Computed values

r²SCAN predicts that BaAg2CuV2O8 (P-1) has a single-crystal elastic constant C45 of 1.0 GPa, a single-crystal elastic constant C46 of 2.4 GPa and a single-crystal elastic constant C56 of 5.0 GPa. r²SCAN gives Ta3B4 (Immm) a single-crystal elastic constant C11 of 598 GPa, a single-crystal elastic constant C12 of 188 GPa, a single-crystal elastic constant C13 of 152 GPa, a single-crystal elastic constant C22 of 525 GPa, a single-crystal elastic constant C23 of 188 GPa and a single-crystal elastic constant C33 of 603 GPa. r²SCAN predicts that K4Zn2GeSi (Amm2) has a single-crystal elastic constant C44 of 4.5 GPa, a single-crystal elastic constant C55 of 21.5 GPa and a single-crystal elastic constant C66 of 7.2 GPa. r2SCAN+rVV10 predicts that Ba5Bi2O2 (C2/m) has a single-crystal elastic constant C46 of 6.3 GPa. r²SCAN predicts that Rh4Sn3Ge (Pm) has a single-crystal elastic constant C46 of -3.9 GPa. r²SCAN predicts that CaInF3 (R3m) has a single-crystal elastic constant C11 of 82.7 GPa, a single-crystal elastic constant C12 of 45.3 GPa, a single-crystal elastic constant C13 of 28.7 GPa, a single-crystal elastic constant C33 of 32.0 GPa, a single-crystal elastic constant C44 of 23.4 GPa and a single-crystal elastic constant C14 of 5.2 GPa. r²SCAN gives wurtz-kesterite Li2ZnSnS4 a single-crystal elastic constant C11 of 81.1 GPa, a single-crystal elastic constant C12 of 24.1 GPa, a single-crystal elastic constant C13 of 24.2 GPa, a single-crystal elastic constant C22 of 72.7 GPa, a single-crystal elastic constant C23 of 32.6 GPa and a single-crystal elastic constant C33 of 62.3 GPa. r2SCAN+rVV10 gives InBr (Cmcm) a single-crystal elastic constant C11 of 29.3 GPa, a single-crystal elastic constant C12 of 14.3 GPa, a single-crystal elastic constant C13 of 21.8 GPa, a single-crystal elastic constant C22 of 33.9 GPa, a single-crystal elastic constant C23 of 12.9 GPa and a single-crystal elastic constant C33 of 30.6 GPa.